At the r²SCAN level, N on C's site next to O on C's site in 4H-SiC (space group P63mc) (on the hexagonal site of C and the quasi-cubic site of C, net spin 1 μB at charge 0 and 0 μB at charge -1, in a metastable form at charge 0) (remark: one charge is never the lowest (negative U); it has rearranged away from the named sites; one vibration describes it poorly; such values missed their lab check) shows a Huang–Rhys factor on the q = 0 potential energy surface, starting from the q = -1 structure of 16, an effective phonon energy at charge 0, 0/-1 configuration coordinate of 40 meV, an effective phonon energy at charge -1, 0/-1 configuration coordinate of 34 meV and an emission FWHM at 0 K for hole capture in charge state -1 of 0.31 eV.

At the HSE level, interstitial B in BN (space group F-43m) (net spin 0 μB at charge +3 and 1 μB at charge +2) (remark: one charge is never the lowest (negative U); one vibration describes it poorly; such values missed their lab check) shows a Huang–Rhys factor on the q = +3 potential energy surface, starting from the q = +2 structure of 22, an effective phonon energy at charge +3, +3/+2 configuration coordinate of 98 meV, an effective phonon energy at charge +2, +3/+2 configuration coordinate of 76 meV and an emission FWHM at 0 K for hole capture in charge state +2 of 0.58 eV.